Computed values

Compound & Symmetry & Theory & Remark & Mixing energy relative to TiS$_{2}$ and HfS$_{2}$ in the Fd$\bar{3}$m structure [meV atom⁻¹] \\
\hline
Hf$_{3}$TiS$_{8}$ & #166 & WC & doubtful: it includes the strain energy of another functional's geometry & 9.205 \\